| Formula | Space group | System | Functional | Remark | Result |
|---|---|---|---|---|---|
| Zr(NMe2)4 adsorbed on bare MgO(100) | - | coverage 0.71 per nm², intact | r2SCAN+rVV10 | - | net QTAIM charge of the adsorbate -0.22 e; VL shift upon adsorption -0.05 eV |
| rock-salt MgO with 2 Al for Mg and 2 N for O in 16 formula units | - | lowest arrangement found, stress-free, space group Fmmm, pseudocubic axes a ≤ b ≤ c | PBEsol on r2SCAN+rVV10 geometries | not checked against measurements | mean Born effective charge Z*aa of Mg 1.97 e; bb component of the Born effective charge tensor averaged over Mg sites 1.97 e; ⟨Z*cc⟩ of Mg 1.98 e; mean Born effective charge Z*aa of Al 2.85 e; bb component of the Born effective charge tensor averaged over Al sites 2.85 e; ⟨Z*cc⟩ of Al 2.71 e |
| 4H-SiC | No. 186 | Ga_{C}, polytype 4H, C h-site, defect charge +2, spin 2S = 3 | r2SCAN + T-matrix | not checked against measurements; the defect's scattering is probably a little low; a charged defect's resonance can depend on the cell's size; leaves out scattering by the defect's spin or reorientation | f_res,min from the phonon scattering phase shifts, sharp or broad resonance 4.2 THz |
| Ge-I | - | nearest-neighbor Bi_{Ge}–H_{i} pair, at the measured lattice, charge 0, atom: Bi with 4 Ge at 2.69 to 3.02 Å, part of the defect | DFT (r2SCAN) | - | QTAIM atomic charge of Bi in the ground state 0.12 e |
| wurtzite Al0.67Sc0.33N(0001) thin-film capacitor with its top and bottom W(110) electrodes shorted together | - | 8 cation planes thick, ordered alloy with zigzag chains of the rarer cation, bcc W strained to fit the film, abrupt single-domain model, with 1 N added for each outermost cation at its top interface, polarized toward the top interface | RPBE on r2SCAN+rVV10 geometries | not checked against measurements | out-of-plane electric field in the film (negative when opposite to the polarization) 4.8 MV/cm |
| zinc-blende ZnS(110), with one H2S for each top Zn, a third of them split into SH and H | - | reaction S-H* + WF6 → S-WF5* + HF (first ligand exchange), 1.22 nm² cell | HSE06-D3(BJ)//r2SCAN+rVV10 | not checked against measurements; the reference surface relaxed to a lower form | adsorption energy prior to reaction, negative for binding -0.34 eV; reaction energy ΔE, separated reactants → separated products -0.16 eV; energy change from separated reactants to products still adsorbed on the surface -0.47 eV; product desorption energy 0.31 eV |
| amorphous gallium zinc oxide with an atomic Ga:Zn ratio of 5:1 | - | Ga atom (with a share of the trapped electrons; neighbours O at 1.86, 1.93 and 1.94 Å; nearest metal Ga at 2.51 Å; 2.6 Å from the defect) at interstitial H (charge -1; as a hydroxyl; nearest metals Zn at 2.5 Å, Ga at 2.5 Å, Ga at 2.5 Å, Ga at 2.6 Å and Ga at 2.8 Å) | HSE06 on r2SCAN geometries | such values missed their lab check; a learned potential made the glass; metals trap two of the electrons; includes a lasting rearrangement of the glass; the sign means little, as η is near 1 | ⁷¹Ga QCC (C_Q) -21.4 MHz; EFG asymmetry parameter η 0.92 |
| amorphous gallium zinc oxide with an atomic Ga:Zn ratio of 1:2 | - | O atom (bonded to 1 Ga and 3 Zn at 1.93 to 2.06 Å), undefected host, quenched structure no. 4 | r2SCAN with semicore states | such values missed their lab check; a learned potential made the glass | ¹⁷O quadrupole coupling constant (C_Q) -1.95 MHz |